DFT results

[r2SCAN+D3(BJ)-ATM] TiNb3S4Se4 (P3m1, no. 156), at 4.5 GPa: volume = 19.4 Å³/atom
[DFT (PBEsol)] TiNi6P (P4/mmm, no. 123): volume = 10.7 Å³/atom